DFT results

Q: What does DFT (PBEsol) give for monoclinic PbCd2ZnSe4 (Pm) (Pm order with 46% unlike pairs)?
A: The configurational energy relative to the ordered Pm structure containing 62% unlike pairs is -14.12 meV per atom.

Task: estimate the revM06 result for Al3SiCP2N (P1) (remark: doubtful: it includes the strain energy of another functional's geometry).
Answer: configurational energy relative to the ordered Pm structure containing 62% unlike pairs 130.7 meV per atom

Task: estimate the HSE06 hybrid DFT result for triclinic Cd2HgZnS4 (P1) (remark: doubtful: it includes the strain energy of another functional's geometry).
Answer: configurational energy relative to the ordered Pm structure containing 62% unlike pairs -1.583 meV per atom

Task: estimate the HSE06 hybrid DFT result for monoclinic Zn4TeSSe2 (Pm) (Pm order with 46% unlike pairs) (remark: doubtful: it includes the strain energy of another functional's geometry).
Answer: configurational energy relative to the ordered Pm structure containing 62% unlike pairs -4.312 meV per atom